Simulation summary

HSE06-D3(BJ)//r2SCAN+rVV10 predicts that the reaction Hf* + 4 F* + 3 H(Me2amd)(g) → Hf vacancy + HfF(Me2amd)3(g) + 3 HF(g) (Me2amd = N,N'-dimethylacetamidinate) at a top Hf atom (originally bonded to 5 F and 1 O) on amorphous HfO<sub>2</sub> with 6.7×10¹⁴ F atoms/cm² (1.19 nm² surface cell) (remark: r2SCAN+rVV10 missed its lab check on which materials etch; one patch of a glass that a learned potential made; the surface is metastable, as it has a lower form) has a net reaction energy per atom removed of 5.11 eV.
rev-vdW-DF2//r2SCAN+rVV10 predicts that the etch reaction ZrF4(s) + pyridine(g) → ZrF4(py)(g) (py = pyridine) of periodic bulk crystal of ZrF<sub>4</sub> (space group C2/c) (remark: only r2SCAN+rVV10 has a lab check's verdict) has a net reaction energy per atom removed of 0.89 eV.
ωB97M-V//r2SCAN+rVV10 gives the reaction Co* + 2 Cl* + 2 H2(g) → Co vacancy + CoH2(g) + 2 HCl(g) at a top Co atom (originally bonded to 5 Cl) on CoCl<sub>2</sub>(10-14) (1.49 nm² surface cell) (remark: r2SCAN+rVV10 missed its lab check on which materials etch) a net reaction energy per atom removed of 6.28 eV.
HSE06-D3(BJ)//r2SCAN+rVV10 predicts that the reaction Ni* + 2 Cl* + 2 NH3(g) → Ni vacancy + NiCl2(NH3)2(g) at a top Ni atom (originally bonded to 5 Cl) on NiCl2(10-14) (1.44 nm² cell) (remark: not checked against measurements; another spin state is close in energy) has a net reaction energy per atom removed of 1.04 eV.
HSE06-D3(BJ)//r2SCAN+rVV10 gives the reaction Al* + 3 F* + Al(CH3)3(g) → Al vacancy + AlF2(CH3)(g) + AlF(CH3)2(g) at a top Al atom (originally bonded to 5 F) on surface site with coordination number 5 on α-AlF<sub>3</sub>(01-12) (1.92 nm² surface cell) (remark: r2SCAN+rVV10 missed its lab check on which materials etch) a net reaction energy per atom removed of 4.82 eV.
HSE06-D3(BJ)//r2SCAN+rVV10 gives the reaction Al* + 3 F* + Hhfac(g) → Al vacancy + AlF2(hfac)(g) + HF(g) at a top Al atom (originally bonded to 3 O and 3 F) on α-Al<sub>2</sub>O<sub>3</sub>(0001) slab with a fluorinated surface holding 15.3 F per nm² (1.37 nm² surface cell) (remark: r2SCAN+rVV10 missed its lab check on which materials etch) a net reaction energy per atom removed of 3.67 eV.
rev-vdW-DF2//r2SCAN+rVV10 gives the reaction Ga* + 3 F* + 2 pyridine(g) → Ga vacancy + GaF3(py)2(g) (py = pyridine) at a top Ga atom (originally bonded to 5 F) on GaF3(01-12) at its fivefold site (2.01 nm² cell) (remark: not checked against measurements) a net reaction energy per atom removed of 1.28 eV.
rev-vdW-DF2//r2SCAN+rVV10 gives the reaction In* + 3 F* + 3 HNMe2(g) → In vacancy + In(NMe2)3(g) + 3 HF(g) at a top In atom (originally bonded to 3 O and 3 F) on fluorinated In<sub>2</sub>O<sub>3</sub>(111) surface of the bixbyite phase at a F coverage of 3.4 nm⁻² (1.78 nm² surface cell) (remark: r2SCAN+rVV10 missed its lab check on which materials etch) a net reaction energy per atom removed of 7.16 eV.
HSE06-D3(BJ)//r2SCAN+rVV10 gives the reaction Zr* + 4 F* + 4 CH3OH(g) → Zr vacancy + Zr(OCH3)4(g) + 4 HF(g) at a top Zr atom (originally bonded to 6 F) on β-ZrF<sub>4</sub> (100) surface (1.54 nm² surface cell) (remark: r2SCAN+rVV10 missed its lab check on which materials etch) a net reaction energy per atom removed of 4.83 eV.
HSE06-D3(BJ)//r2SCAN+rVV10 gives the reaction Hf* + 4 F* + 2 CH3OH(g) → Hf vacancy + HfF2(OCH3)2(g) + 2 HF(g) at a top Hf atom (originally bonded to already come out onto the surface, 6.3 Å from its site, and has 6 F) on fluorine-terminated m-HfO<sub>2</sub>(-111) with a F surface density of 18.3 nm⁻² (1.31 nm² supercell with the surface rebuilt) (remark: r2SCAN+rVV10 missed its lab check on which materials etch; the surface has many rebuilt forms, and lower ones may exist; the surface is metastable, as it has a lower form) a net reaction energy per atom removed of 3.36 eV.
ωB97M-V//r2SCAN+rVV10 gives the etch reaction HfF4(s) + 2 CF3COOH(g) → HfF2(CF3COO)2(g) + 2 HF(g) of periodic bulk crystal of HfF<sub>4</sub> (space group C2/c) (remark: only r2SCAN+rVV10 has a lab check's verdict) a net reaction energy per atom removed of 3.08 eV.
ωB97M-V//r2SCAN+rVV10 predicts that the reaction Mg* + 2 Hacac(g) → Mg vacancy holding 2 H + Mg(acac)2(g) at a top Mg atom (originally bonded to 5 O) on pristine MgO(100) surface (1.41 nm² surface cell) (remark: r2SCAN+rVV10 missed its lab check on which materials etch) has a net reaction energy per atom removed of -0.14 eV.
ωB97M-V//r2SCAN+rVV10 gives the reaction La* + 3 F* + 2 Hhfac(g) → La vacancy + LaF(hfac)2(g) + 2 HF(g) at a top La atom (originally bonded to 9 F) on LaF<sub>3</sub>(0001) (1.33 nm² surface cell) (remark: r2SCAN+rVV10 missed its lab check on which materials etch) a net reaction energy per atom removed of 5.41 eV.
ωB97M-V//r2SCAN+rVV10 gives the reaction Sc* + 3 F* + HI(g) → Sc vacancy + ScF2I(g) + HF(g) at a top Sc atom (originally bonded to 5 F) on five-coordinate site of ScF<sub>3</sub>(100) (1.62 nm² surface cell) (remark: r2SCAN+rVV10 missed its lab check on which materials etch; the vacancy's form may be peculiar to r2SCAN+rVV10) a net reaction energy per atom removed of 5.63 eV.